DFT results

## cubic Ba2O6RhY in Fm-3m, #225
r2SCAN results
rigidity modulus: 77.6 GPa
modulus of elasticity in tension: 198 GPa
Poisson's ratio (μ): 0.28
volumetric mass density: 6.45 g/cm^3
B: 147 GPa
A^U: 0.31

## CaRhP2O7 in Imma
HSE06 results
calculated energy gap: 0.0 eV

## Ir2HfSn in P63/mmc
r2SCAN results
unscreened Drude plasma energy: 4.44 eV
minimum Drude plasma frequency over polarization directions: 3.55 eV
lowest volume plasmon energy Ep: 13.81 eV
solar energy absorption of an opaque layer: 49 %
visible transmittance T_vis at a film thickness of 10 nm: 24 %
hyperbolic bandwidth: 0.00 eV

## trigonal ordered Ba0.5Ca0.5AuAl in P-3m1, #164
r2SCAN results
ρλ product along the least favorable axis: 116 ×10⁻¹⁶ Ω m²

## monoclinic Cs2HgI4 in P2_1/m, #11
r2SCAN+rVV10 results
effective mass of holes in the b direction: 0.29 m0
effective mass of holes in the a direction: 4.7 m0
effective mass of holes along c*: 7.3 m0

## tetragonal BaRh2Sn2 in P4/nmm, #129
r2SCAN results
optical absorption per unit volume of a small spherical particle in water between 400 and 700 nm: 28 μm²/μm³
optical absorption per unit volume of a small spherical particle in water between 700 and 1350 nm: 6.4 μm²/μm³

## Ta5AuS in F-43m
r2SCAN results
optical absorption per unit volume of a small spherical particle in water between 400 and 700 nm: 11 μm²/μm³
optical absorption per unit volume of a small spherical particle in water between 700 and 1350 nm: 4.3 μm²/μm³

## tetragonal CCaCuMn in P4/nmm, #129
r2SCAN results
average atomic basin volume of calcium from Bader analysis: 14.0 Å3
average atomic basin volume of manganese from Bader analysis: 9.6 Å3
average atomic basin volume of copper from Bader analysis: 20.1 Å3
average atomic basin volume of carbon from Bader analysis: 15.5 Å3

## monoclinic CsP2S8Ti in Cc, #9
r2SCAN+rVV10 results
calculated energy gap: 1.6 eV

## tetragonal AuNbPtZn in P4mm, #99
r2SCAN results
volume: 16 Å³/atom

## monoclinic C3La2W2 in C2/m, #12
r2SCAN results
barycentre of the filled part of the C 2p band referenced to the Fermi energy: -3.43 eV

## Nb2GeSiSb2 in P-4m2
r2SCAN results
calculated Eg^SOC: 0.00 eV

## cubic CuInSc2 in Fm-3m, #225
r2SCAN results
Drude plasma energy ħΩ_p: 3.21 eV
r.m.s. Fermi speed: 3.72 ×10⁵ m/s
figure of merit ρ0λ: 18.3 ×10⁻¹⁶ Ω m²

## orthorhombic Au2CaLa3 in Pmc2_1, #26
r2SCAN results
optical absorption per unit volume of a small spherical particle in water between 400 and 700 nm: 26 μm²/μm³
optical absorption per unit volume of a small spherical particle in water between 700 and 1350 nm: 5.1 μm²/μm³

## RbCuTiTe2Se in P21/m
r2SCAN+rVV10 results
site-resolved magnetic moment (Ti): 0.10 Bohr magnetons

## MgTiPd2Al2 in P-3m1
r2SCAN results
ρλ product along the least favorable axis: 16.2 ×10⁻¹⁶ Ω m²

## hexagonal AsSc in P6_3/mmc, #194
r2SCAN results
heat of formation: -1.5 eV per atom
lab value: AsSc (NaCl structure, Fm-3m): formation enthalpy = -65.2 kcal/mol

## tetragonal PtZr4 in I4/m, #87
r2SCAN results
volume: 21 Å³/atom

## rhombohedral GaO6Sc3 in R-3, #148
r2SCAN results
incompressibility: 190 GPa

## cubic Cs2F6MoNa in Fm-3m, #225
HSE06 results
magnitude of the largest Mo magnetic moment within atomic spheres: 1.75 Bohr magnetons

## triclinic C12H8MnN10 in P-1, #2
r2SCAN+rVV10 results
mean-field transition temperature TMF: 12 K
Weiss constant θ: -12 K
width of the magnon spectrum: 1.2 meV
speed of the fastest magnons: 1.4 km s⁻¹

## monoclinic B7Fe3O14 in Cc, #9
r2SCAN+U results
magnetic polarization J: 0.16 T

## rhombohedral Hf2Mg2Pt3 in R-3m, #166
r2SCAN results
nearest-neighbour Hf–Pt distance: 2.71 Å
nearest-neighbour Mg–Pt distance: 2.72 Å

## monoclinic AuBr6Cu2Rb2 in C2/m, #12
r2SCAN+rVV10 results
Cu 3d contribution to N(EF) in states per eV per Cu atom: 0.25
Au 5d contribution to N(EF) in states per eV per Au atom: 0.55
Br 4p contribution to N(EF) in states per eV per Br atom: 0.20

## Y2Ge2O7 in P-1
r2SCAN + SOC results
VB spin splitting: 0.00 meV
α (VB spin splitting): 0.00 eV Å
spin splitting of the conduction band: 0.00 meV
k-linear conduction-band spin-splitting coefficient: 0.00 eV Å

## monoclinic Br6CePu in C2/m, #12
r2SCAN+rVV10 shifted to the HSE06 gap results
n (E ∥ b, λ = 589 nm): 1.77
index of refraction at 589 nm along a principal axis tilted 35° from a: 1.84
refractive index at 51° from [001] at a wavelength of 589 nm: 1.84

## tetragonal Ir4O24Sr11 in I4_1/a, #88
HSE06 results
calculated energy gap: 0.6 eV

## triclinic C9H14AgN3O5 in P-1, #2
r2SCAN+rVV10 results
average Bader charge of Ag: 0.57 e
average Bader charge of C: 0.29 e
average Bader charge of O: -0.97 e
average Bader charge of N: -0.64 e
average Bader charge of H: 0.26 e

## cubic BIr3Y in Pm-3m, #221
r2SCAN results
11 component of the elastic stiffness tensor in Voigt notation: 444 GPa
12 component of the elastic stiffness tensor in Voigt notation: 132 GPa
44 component of the elastic stiffness tensor in Voigt notation: 93.8 GPa

## orthorhombic Ba2Ge2Se5 in Pnma, #62
r2SCAN+rVV10 results
44 component of the elastic stiffness tensor in Voigt notation: 27.3 GPa
55 component of the elastic stiffness tensor in Voigt notation: 14.8 GPa
66 component of the elastic stiffness tensor in Voigt notation: 15.1 GPa

## triclinic C18H20N8NiO2 in P-1, #2
r2SCAN results
r2SCAN gap without SOC: 2.02 eV

## C15H14O4 in P-1
r2SCAN+rVV10 shifted to the HSE06 gap results
refractive index at 37° from [001] at a wavelength of 589 nm: 1.65
RI at 589 nm (vibration direction 31° from b): 1.86
index of refraction at 589 nm along a principal axis tilted 42° from a: 1.97